When LaZrBiO6 [P312] is calculated with PBEsol, the formation energy from the elements is -2.45 eV atom⁻¹.

When GaB3N4 [P-43m, #215] is calculated with PBEsol+D4, the formation energy from the elements is -0.90 eV atom⁻¹.

When MnCd2S3 [P63mc, #186] is calculated with PET-OMat-S (machine-learned potential) (remark: not the ground state), the formation energy from the elements is -0.61 eV atom⁻¹.

When RbSbO2 [C2/c, #15] is calculated with PBEsol+D3(BJ) (remark: doubtful: it includes the strain energy of another functional's geometry), the formation energy from the elements is -1.63 eV atom⁻¹.

When Sr6AsN [C2/m, #12] is calculated with PBEsol, the formation energy from the elements is -0.50 eV atom⁻¹.

We ran PBEsol on La2YAlO6 [R-3] and found that its formation energy from the elements is -3.40 eV atom⁻¹.

We ran SevenNet-l3i5 (machine-learned potential) on RuTiAl [I4mm] and found that its formation energy from the elements is -0.66 eV atom⁻¹.

When Zn4Se3Te [Cm, #8] is calculated with PBEsol, the formation energy from the elements is -0.58 eV atom⁻¹.

When Mg4VPAs6 [Cm] is calculated with PBEsol, the formation energy from the elements is -0.17 eV atom⁻¹.

When Pb3Sn2CdTe6 [C2/m] is calculated with MS2 (remark: doubtful: it includes the strain energy of another functional's geometry), the formation energy from the elements is -0.31 eV atom⁻¹.

When K3Lu3SeS5 [P31m] is calculated with r2SCAN+D3(BJ), the formation energy from the elements is -2.16 eV atom⁻¹.

When CdScLaLi [F-43m, #216] is calculated with vdW-DF2 (remark: doubtful: it includes the strain energy of another functional's geometry), the formation energy from the elements is -0.08 eV atom⁻¹.

We ran vdW-DF-cx on IrPt2Cu [Pmmm] and found that its formation energy from the elements is 0.02 eV atom⁻¹.

We ran SCAN+rVV10 on stannite-type ZnCu2SiTe4 and found that its formation energy from the elements is -0.16 eV atom⁻¹.

We ran PET-MAD-S 1.6 (machine-learned potential) on AgTe2S [Cm, #8] and found that its formation energy from the elements is 0.02 eV atom⁻¹.

When TiCu2Cl6 [R3, #146] is calculated with LDA (remark: doubtful: it includes the strain energy of another functional's geometry), the formation energy from the elements is -1.24 eV atom⁻¹.